With AM05, we obtain for TiMnFe4 (space group F-43m, No. 216) (remark: doubtful) a density of states within about 0.4 eV of the Fermi level of 0.869 states/eV per atom, a spin polarisation near the Fermi level of 16.47 % and a largest spin moment on one atom of 3.334 μB.
Calculations on the (100) surface of SrCo2N2 (space group I4/mcm, No. 140) (6.0 Å slab) with r2SCAN+rVV10 yield a calculated band gap of 0.0 eV.
With PBEsol+DMFT, we obtain for a sulfur-for-bromine substitution (S_Br) in NbBr2I2 (space group Immm, No. 71) (1-in-12 replacement) a largest lasting moment of a d shell in the paramagnet of 0.694 μB and a largest instantaneous moment of a d shell of 1.712 μB.
Calculations on a neutral Ga vacancy in GaAl2P3 (space group P63mc) (36-atom cell, from the pure elements) with r2SCAN+D3(BJ) (remark: doubtful: it includes the strain energy of another functional's geometry) yield a formation energy of 5.1 eV.
Calculations on the (110) surface of TaCu2Zn3 (space group P4/mmm) (8.0 Å film) with HSEsol+SOC yield a calculated band gap of 0.0 eV.
With r²SCAN, we obtain for a neutral gallium-site vacancy (V_Ga) (site 2 of 6) in Ga8N7P (space group Cm, No. 8) (32-atom cell, μ_i = μ_i(pure element)) a formation energy of 4.1 eV.
Calculations on a (100) film of Cr5Mn (about 13 Å thick ({100} on the underlying cubic axes), with Mo for the outermost Cr) with GGA-PBEsol yield a work function of 4.7 eV.
Calculations on Ag2ZnGeSe3Te (space group Amm2, No. 38) with r²SCAN yield a density of states within about 0.4 eV of the Fermi level of 0.240 states/eV per atom.
With LDA, we obtain for Zr4Cu2Au2AlGa3 (space group Cmm2) (remark: doubtful: it includes the strain energy of another functional's geometry) an energy of mixing from Zr4Au4AlGa3 and Zr4Cu4AlGa3 in the P-43m structure of 15.26 meV/atom.
With GGA-PBEsol, we obtain for an indium-for-gallium substitution (In_Ga) in RuGa (space group P4/mmm, No. 123) (biaxial ε_∥ = -1.5% on (001), 25% In) a lattice constant a of 2.946 Å, a lattice constant c of 3.165 Å, a mean distance from the doped site to its 8 nearest neighbours of 2.616 Å and a change in volume per atom of 4.204 %.
With HSE, we obtain for the (100) surface of Ba2Ag2CoO2Se2 (space group I4/mmm, No. 139) (8.1 Å slab) (remark: doubtful: it includes the strain energy of another functional's geometry) a surface energy of 0.7 J/m².
With PET-OMAD-S (machine-learned potential), we obtain for a neutral lanthanum-site vacancy (V_La) in La2AgCu4Ge3 (space group P-4m2, No. 115) (30-atom cell, μ_i = μ_i(pure element)) a formation energy of 4.1 eV.
With GGA-PBEsol, we obtain for Se substituting for B in AlB2-type YB2 (space group P6/mmm) (1 in 36) a density of states within about 0.4 eV of the Fermi level of 0.322 states/eV per atom.
Calculations on Ta3Ti2V2C7 (space group R-3m) with GGA-PBEsol yield an elastic constant C33 of 566.2 GPa, an elastic constant C44 of 247.1 GPa and a Poisson's ratio (Hill average) of 0.209.
With AM05, we obtain for TcPdO4 (space group P21/c, No. 14) a density of states within about 0.4 eV of the Fermi level of 0.536 states/eV per atom.
Calculations on an arsenic-for-phosphorus substitution (As_P) in ZnFePO5 (space group P-1, No. 2) (1-in-4 replacement) with PBEsol+DMFT yield a largest lasting moment of a d shell in the paramagnet of 4.691 μB and a largest instantaneous moment of a d shell of 4.719 μB.
Calculations on K2NiF4-type calcium orthogermanate with GGA-PBEsol (remark: doubtful: it relaxed to a cell whose proportions differ from the given one's by over 8%) yield a hole mass (harmonic mean over directions) of 1.219 m_e.
Calculations on Si6C (space group I-4m2, No. 119) with r²SCAN yield a lattice constant a of 3.631 Å and a lattice constant c of 35.92 Å.
With PBEsol+DMFT, we obtain for Mg3ZnV2O8 (space group R-3m) a largest lasting moment of a d shell in the paramagnet of 0.974 μB and a largest instantaneous moment of a d shell of 1.532 μB.
Calculations on the (110) surface of GaGe2Sb (space group I-42d, No. 122) (10.4 Å slab) with GGA-PBEsol yield a density of states within about 0.2 eV of the Fermi level of 0.167 states/eV per atom.
Calculations on As substituting for Si (site 2 of 2) in CaSi3 (space group I4/mmm) (1 in 48) with r²SCAN yield a substitution energy of -0.5 eV.
Calculations on an aluminum-for-germanium substitution (Al_Ge) in CaLaPd4Ge2 (space group P-6m2, No. 187) (1-in-8 replacement) with MACE-MPA-0 (machine-learned potential) yield a substitution energy of -0.3 eV.
With MS-PBEl, we obtain for the (111) surface of TiRh3 (space group Pm-3m) (8.8 Å film) a density of states within about 0.2 eV of the Fermi level of 0.944 states/eV per atom.
With DD-r2SCANH, we obtain for BaYAgSSe2 (space group Cmcm, No. 63) a calculated widest gap near the Fermi level of 2.671 eV and a calculated gap between filled and empty levels of 2.671 eV.